[r2SCAN+rVV10] Li₃GaBi₂(010) (space group Ibam): vacuum work function = 3.99 eV
[r2SCAN+rVV10] ScHg₂Sn(221) (space group Cmcm): vacuum work function = 4.17 eV
[DFT (r2SCAN)] Cu8O11 (space group Fdd2), (010) surface: vacuum work function = 5.79 eV
[r2SCAN+rVV10] Cr₂Ga(011̄1) (space group P3̄m1): vacuum work function = 4.49 eV
[DFT (r2SCAN)] LaFe₅P₃(150) (space group Cmcm): vacuum work function = 4.06 eV
[DFT (r2SCAN)] CoRhSi (space group Pnma), (013) surface: vacuum work function = 4.79 eV
[DFT (r2SCAN)] VMn2C (space group Pnma), (121) surface: vacuum work function = 4.21 eV
[DFT (r2SCAN)] Mg₂NbN₃(101̄2) (space group P3̄m1): vacuum work function = 3.67 eV
[DFT (r2SCAN)] D022 TaPt₃(001) (space group I4/mmm): vacuum work function = 4.63 eV
[DFT (r2SCAN)] Fe₇Si(111) (space group Pm3̄): vacuum work function = 3.92 eV
[r2SCAN+rVV10] CrNCl (space group Pmmn), (001) surface: vacuum work function = 6.76 eV
[DFT (r2SCAN)] CoNi₃Si₈(111) (space group Pm3̄m), treated as non-magnetic: vacuum work function = 4.83 eV
[DFT (r2SCAN)] V₉GaSn₂(0001) (space group P3̄c1): vacuum work function = 3.98 eV
[DFT (r2SCAN)] CoPd₃S(101̄1) (space group R3̄c): vacuum work function = 4.86 eV
[DFT (r2SCAN)] W5Si3 (space group I4/mcm), (321) surface: vacuum work function = 4.45 eV
[DFT (r2SCAN)] MnCo₂As(110) (space group I4̄): vacuum work function = 4.34 eV